First-principles data

[r2SCAN+rVV10] a single Ta adatom on bare α-Al2O3(0001): nearest-neighbour distance to O at the preferred adsorption site = 2.08 angstrom, zad − z_top(clean) at the lowest-energy site = 1.36 angstrom, net Bader charge at the lowest-energy adsorption site = 0.73 e, abs(ms) of the adatom from Hirshfeld partitioning, lowest-energy adsorption site = 1.33 Bohr magnetons
[r2SCAN+rVV10] single Y adatom on the bare anatase TiO₂(101) surface (remark: a lower site may have been missed; the adatom is metastable, as it's lower once it enters or rearranges the surface): nearest-neighbour distance to O at the preferred adsorption site = 2.10 angstrom, zad − z_top(clean) at the lowest-energy site = 0.74 angstrom, net Bader charge at the lowest-energy adsorption site = 2.15 e, abs(ms) of the adatom from Hirshfeld partitioning, lowest-energy adsorption site = 0.00 Bohr magnetons